DFT results

Calculations on H in an interstitial position paired with a La-on-Hf substitution in o-hafnium oxide [Pca2_1] (charge +1, spin 1/2, about C1 symmetry, nucleus: Hf with 7 O at 2.02 to 2.24 Å, 2.11 Å from the atom with the most spin) with PBEsol on HSE06 geometries (remark: a lower, rearranged state exists; the electron may be partly the host's own; the isotropic part lacks core polarization) yield a ¹⁷⁷Hf isotropic hyperfine parameter a_iso of -17.1 MHz and a ¹⁷⁷Hf dipolar HFC A_dip (A∥ = A_iso + 2A_dip) of -0.77 MHz.